Simulation summary

| Formula | Method | Remark | Thermochemical threshold energy at 0 K [eV] |
|---|---|---|---|
| gas-phase dissociative electron attachment e⁻ + GeCl2(OMe) → GeCl(OMe)⁻ + Cl | r2SCAN-D4//ωB97X-D3(BJ) | not checked against measurements | 1.16 |
| gas-phase dissociative ionization e⁻ + GeCl4(NHMe2) → GeCl4⁺ + HNMe2 + 2 e⁻ | B2GP-PLYP-D3(BJ)//ωB97X-D3(BJ) | not checked against measurements | 11.69 |
| electron-induced loss of a singly charged hydrogen cation from gas-phase InH2F leaving neutral InHF and 2 free electrons | ωB97M-V//ωB97X-D3(BJ) | not checked against measurements | 16.41 |
| WSCl3⁺ formation from gas-phase WSCl4 (e⁻ + WSCl4 → WSCl3⁺ + Cl + 2e⁻) | CCSD(T)//ωB97X-D3(BJ) | not checked against measurements; some of this molecule's thresholds have a large triples correction | 10.55 |
| gas-phase dissociative ionization e⁻ + RhCp(NH3) → RhCp⁺ + NH3 + 2 e⁻ | B2GP-PLYP-D3(BJ)//ωB97X-D3(BJ) | not checked against measurements | 7.52 |
| gas-phase dissociative electron attachment e⁻ + BH2(iPr) → BH2 + iPr⁻ | PBE0-D3(BJ)//ωB97X-D3(BJ) | not checked against measurements | 4.43 |
| electron-impact ion-pair formation from gas-phase AsOCl2 giving AsCl2⁺ and O⁻ | r2SCAN-D4//ωB97X-D3(BJ) | not checked against measurements | 10.67 |
| the gas-phase dissociative ionization e⁻ + GeCl2(OiPr) → GeCl2 + OiPr⁺ (rearranged) + 2 e⁻ | ωB97M-V//ωB97X-D3(BJ) | not checked against measurements | 7.26 |